First-principles data

Q: What does rev-vdW-DF2 give for substitutional In at a top-layer Al site of the Al-terminated θ-CuAl$_2$(001) surface (remark: this method missed its lab check on pure metals)?
A: The E$_{form}$(In_Al) with respect to InH$_3$(g) − 3/2 H$_2$(g) and solid Al is -2.19 eV and the seg. energy (ref. like site at depth 4.7 Å, negative favors this site) is -0.74 eV.

Q: What does rev-vdW-DF2 give for titanium replacing one host atom in the outermost plane of the iridium (111) surface (remark: this method missed its lab check on pure metals)?
A: The substitution energy of Ti for Ir relative to bulk Ti and bulk Ir is -2.46 eV and the seg. energy (ref. like site at depth 4.4 Å, negative favors this site) is 0.24 eV.

Q: What does RPBE on rescaled rev-vdW-DF2 geometries give for substitutional I at the Zr site 4.6 Å below the Si-terminated ZrSi$_2$(021) surface (axes c < a < b, I relaxes off the site) (remark: the same calculation in rev-vdW-DF2 missed its lab check on pure metals; a host atom moved far off its site)?
A: The substitution energy of I for Zr (I referenced to gas-phase HI minus ½ H$_2$, Zr to solid Zr) is 6.03 eV.

Task: estimate the RPBE on rescaled rev-vdW-DF2 geometries result for substitutional I at the Pt site 4.0 Å below the Si-terminated PtSi(011) surface (axes b < a < c) (remark: the same calculation in rev-vdW-DF2 missed its lab check on pure metals; a whole plane shifted sideways, so it may depend on the slab's size; metastable, as a structure with a displaced host atom lies over 1 eV lower).
Answer: substitution energy of I for Pt (I referenced to gas-phase HI minus ½ H$_2$, Pt to solid Pt) 6.19 eV

Q: What does r2SCAN meta-GGA give for Bi on Ta's site in amorphous Ta36Si14N50 (mean over sites) (remark: not checked against measurements; a learned potential made the glass; the glass settled further at some sites; only 1 site gave a value)?
A: The substitutional formation energy referenced to bulk Bi and bulk Ta is 4.61 eV.

Task: estimate the BEEF-vdW on rescaled rev-vdW-DF2 geometries result for sulfur replacing one host atom in the outermost plane of the rhodium (110) surface (remark: the same calculation in rev-vdW-DF2 missed its lab check on pure metals).
Answer: S_Rh defect formation energy with chemical potentials from gas-phase H$_2$S minus H$_2$ for S and the elemental solid for Rh -1.38 eV and seg. energy (ref. like site at depth 5.2 Å, negative favors this site) -2.31 eV

Task: estimate the rev-vdW-DF2 result for Mg in place of one Si atom in the top plane of the Si-terminated MnP-type RhSi(011) surface (axes b < a < c) (remark: this method missed its lab check on pure metals).
Answer: substitution energy of Mg for Si relative to bulk Mg and bulk Si 0.30 eV and seg. energy (ref. like site at depth 4.2 Å, negative favors this site) -1.19 eV

Q: What does BEEF-vdW on rescaled rev-vdW-DF2 geometries give for one nitrogen atom replacing silicon in the outermost plane of the silicon-terminated (111) face of TiSi$_2$ in the C54 structure (axes a < b < c, N relaxes off the site) (remark: the same calculation in rev-vdW-DF2 missed its lab check on pure metals; the clean surface is partly reconstructed)?
A: The E$_{form}$(N_Si) with respect to NH$_3$(g) − 3/2 H$_2$(g) and solid Si is 0.54 eV.

Task: estimate the r2SCAN+rVV10 on rescaled rev-vdW-DF2 geometries result for a substitutional Pt impurity at a lattice site 1.4 Å beneath the (100) surface of Mo (remark: the same calculation in rev-vdW-DF2 missed its lab check on pure metals).
Answer: substitution energy of Pt for Mo relative to bulk Pt and bulk Mo 0.10 eV and seg. energy (ref. like site at depth 4.6 Å, negative favors this site) -0.07 eV

Q: What does RPBE on rescaled rev-vdW-DF2 geometries give for the S_Ni defect 4.2 Å beneath the Al/Ni-terminated (110) surface of NiAl (remark: the same calculation in rev-vdW-DF2 missed its lab check on pure metals)?
A: The substitutional defect formation energy E$_f$ (μ_S from gas-phase H$_2$S minus H$_2$, μ_Ni from the ferromagnetic elemental solid) is 2.89 eV.

Q: What does rev-vdW-DF2 give for Si in place of one Pt atom 2.3 Å below the Pt(111) surface (remark: this method missed its lab check on pure metals)?
A: The substitution energy of Si for Pt relative to bulk Si and bulk Pt is -1.49 eV and the seg. energy (ref. like site at depth 4.6 Å, negative favors this site) is -0.16 eV.

Q: What does r2SCAN+rVV10 on rescaled rev-vdW-DF2 geometries give for Pt in place of one Mo atom 4.1 Å below the Si-terminated Mo3Si(110) surface (remark: the same calculation in rev-vdW-DF2 missed its lab check on pure metals)?
A: The substitution energy of Pt for Mo relative to bulk Pt and bulk Mo is 1.16 eV.

Task: estimate the rev-vdW-DF2 result for a substitutional Br impurity at a lattice site 4.6 Å beneath the (110) surface of Nb (remark: this method missed its lab check on pure metals).
Answer: substitution energy of Br for Nb (Br referenced to gas-phase HBr minus ½ H$_2$, Nb to solid Nb) 1.42 eV

Q: What does BEEF-vdW on rescaled rev-vdW-DF2 geometries give for one Hf atom filling a single W vacancy 1.2 Å beneath the Si-terminated (112) facet of tetragonal-phase WSi$_2$ (remark: the same calculation in rev-vdW-DF2 missed its lab check on pure metals)?
A: The substitution energy of Hf for W relative to bulk Hf and bulk W is -0.15 eV and the seg. energy (ref. like site at depth 5.1 Å, negative favors this site) is -0.55 eV.

Q: What does RPBE on rescaled rev-vdW-DF2 geometries give for a γ-TiAl(110) slab with one I-for-Al substitution in the top atomic layer of its Al-terminated surface (indices of the four-atom cell) (remark: the same calculation in rev-vdW-DF2 missed its lab check on pure metals)?
A: The substitution energy of I for Al (I referenced to gas-phase HI minus ½ H$_2$, Al to solid Al) is -0.28 eV and the seg. energy (ref. like site at depth 5.5 Å, negative favors this site) is -3.26 eV.

Q: What does RPBE on rescaled rev-vdW-DF2 geometries give for the C_Ti defect 3.8 Å beneath the Si/Ti-terminated (0001) surface of Ti$_5$Si$_3$ (C relaxes off the site) (remark: the same calculation in rev-vdW-DF2 missed its lab check on pure metals)?
A: The substitutional defect formation energy (μ_C from gaseous CH$_4$ minus 2 H$_2$, μ_Ti from bulk solid Ti) is 5.45 eV.

Q: What does r2SCAN+rVV10 on rescaled rev-vdW-DF2 geometries give for In in place of one Ni atom in the top plane of the ferromagnetic Ni(111) surface (remark: the same calculation in rev-vdW-DF2 missed its lab check on pure metals)?
A: The incorporation energy of In in place of Ni (In supplied by gaseous InH$_3$ minus 3/2 H$_2$, removed atom added to the ferromagnetic Ni crystal) is -3.21 eV and the seg. energy (ref. like site at depth 4.0 Å, negative favors this site) is -1.63 eV.

Q: What does rev-vdW-DF2 give for As incorporated at one Si lattice site in the surface plane of NiSi(010) with mixed Ni–Si termination (axes b < a < c) (remark: this method missed its lab check on pure metals)?
A: The E$_{form}$(As_Si) with respect to AsH$_3$(g) − 3/2 H$_2$(g) and solid Si is -1.26 eV and the seg. energy (ref. like site at depth 5.0 Å, negative favors this site) is -1.14 eV.

Q: What does RPBE on r2SCAN geometries give for Ta-site W in amorphous Ta$_{75}$Si$_{25}$ (mean over sites) (remark: not checked against measurements; a learned potential made the glass)?
A: The substitutional formation energy referenced to bulk W and bulk Ta is 0.10 eV.

Q: What does r2SCAN+rVV10 on rescaled rev-vdW-DF2 geometries give for Sb substituting for one Co atom 1.9 Å beneath the (0001) surface of ferromagnetic Co (remark: the same calculation in rev-vdW-DF2 missed its lab check on pure metals)?
A: The incorporation energy of Sb in place of Co (Sb supplied by gaseous SbH$_3$ minus 3/2 H$_2$, removed atom added to the ferromagnetic Co crystal) is -0.14 eV and the seg. energy (ref. like site at depth 4.0 Å, negative favors this site) is 0.27 eV.

Task: estimate the rev-vdW-DF2 result for B in place of one Ru atom in the top plane of the stepped Ru(10-15) surface (remark: this method missed its lab check on pure metals).
Answer: E$_{form}$(B_Ru) with respect to BH$_3$(g) − 3/2 H$_2$(g) and solid Ru -1.31 eV and seg. energy (ref. like site at depth 3.9 Å, negative favors this site) -2.20 eV

Q: What does rev-vdW-DF2 give for the Zn_Si defect 3.0 Å beneath the Co/Si-terminated (100) surface of CoSi (remark: this method missed its lab check on pure metals; the clean slab may be magnetic)?
A: The substitution energy of Zn for Si relative to bulk Zn and bulk Si is 1.22 eV.

Q: What does BEEF-vdW on rescaled rev-vdW-DF2 geometries give for F substituting for one Al atom at a depth of 2.1 Å in Al/Ru-terminated RuAl(110) (remark: the same calculation in rev-vdW-DF2 missed its lab check on pure metals)?
A: The substitution energy of F for Al (F referenced to gas-phase HF minus ½ H$_2$, Al to solid Al) is 5.54 eV and the seg. energy (ref. like site at depth 4.2 Å, negative favors this site) is -0.19 eV.

Task: estimate the BEEF-vdW on rescaled rev-vdW-DF2 geometries result for Si-terminated IrSi(011) with one Si atom in the surface plane replaced by I (axes b < a < c) (remark: the same calculation in rev-vdW-DF2 missed its lab check on pure metals).
Answer: substitution energy of I for Si (I referenced to gas-phase HI minus ½ H$_2$, Si to solid Si) 0.19 eV